r²SCAN+U predicts that Ca9Ni8FeO18 [C2/m] has a formation energy of -2.22 eV/atom.

r2SCAN gives Pb₃Bi₂₄ThTe₂₄S₄(0001) [No. 160] (remark: on the S side of (0001), O next to Th, H to S) a barrier to splitting adsorbed H2O in r2SCAN of 0.66 eV, a transition-state energy for splitting H2O in r2SCAN of -0.15 eV and an energy of H2O's fragments side by side in r2SCAN of -0.54 eV.